r²SCAN gives the barium gallium hydride BaGaH5 (space group P21) a vibrational contribution to the free energy at 50 K of 132 meV per atom, a vibrational contribution to the free energy at 100 K of 129 meV per atom, a vibrational contribution to the free energy at 200 K of 119 meV per atom, a vibrational contribution to the free energy at 298 K of 104 meV per atom, a vibrational contribution to the free energy at 600 K of 31 meV per atom and a vibrational contribution to the free energy at 1000 K of -112 meV per atom. HSE06 with spin–orbit coupling predicts that CoAsS (space group Pmn21) has a Seebeck coefficient S of the undoped material at 600 K of 266 μV K⁻¹ and a Seebeck coefficient S of the undoped material at 900 K of 186 μV K⁻¹. r2SCAN+rVV10 predicts that chalcopyrite CdGeAs2 has a per-axis rms displacement of Cd atoms from equilibrium at 298 K of 0.129 angstrom, a per-axis rms displacement of Ge atoms from equilibrium at 298 K of 0.097 angstrom and a per-axis rms displacement of As atoms from equilibrium at 298 K of 0.103 angstrom. r2SCAN+rVV10 gives the mercury cadmium telluride HgCdTe2 (space group I-42d) (at T = 300 K) a median free path of the heat carriers of 10 nm, a median velocity of the phonons responsible for heat conduction of 1.4 km s⁻¹ and a thermal-conductivity-weighted median phonon lifetime of 11 ps.